Calculated properties

rhombohedral Y-Ru-Cu compound Y2Ru3Cu [R-3m, rhombohedral], V_Ru⁰, pure-element reservoirs, 24-atom supercell / r²SCAN-L (remark: doubtful: it includes the strain energy of another functional's geometry) / E_f 1.43 eV
orthorhombic Nb-Al-Sn compound Nb12Al3Sn [Pmmm, orthorhombic], V_Nb⁰ (site 2 of 5), pure-element reservoirs, 32-atom supercell / r²SCAN / E_f 2.12 eV
TiTe [I41md], neutral Te vacancy, 36-atom cell, Ti-rich / r²SCAN+SOC / E_f 2.44 eV
tetragonal indium gallium aluminum nitride (In2GaAlN4) [P-42m, tetragonal], V_Ga⁰, pure-element reservoirs, 32-atom supercell / r²SCAN / E_f 7.27 eV